Simulation summary

Compound  Symmetry  System  Functional  Refractive index at 589 nm (for photon energies below the direct gap)  Optical birefringence at λ = 589 nm (provided ħω is below the direct bandgap)
LiBe4In4Al5Si6N20  Pc  gap: HSE06, wavelength: 589, thickness: 500  r2SCAN with independent particles and HSE06's gap, at 589 nm  2.14  0.044
NaScGeS4  Pnma  gap: G0W0, wavelength: 589, thickness: 500  r2SCAN with independent particles and G0W0's gap, at 589 nm  2.37  0.095